DFT results

- MgZnO2 (Pmc21) with Ge on 6.25% of the Mg sites (1.3×10²¹ cm⁻³), ordered alloy, periodic array of neutral dopants, at the undoped r2SCAN lattice, no spin-orbit coupling: HSE06 on r2SCAN geometries (remark: not checked against measurements; the valence band edge is ill-defined) calculated mean Ge s-like gap-state energy above the VB edge 1.87 eV, calculated Ge s in-gap band minimum above the valence-band edge 1.85 eV, calculated upper band edge of the Ge s-derived gap state, measured from the VBM 1.90 eV, occupancy of the Ge s gap level 100 %, Ge-atom weight of the Ge s gap level 34 %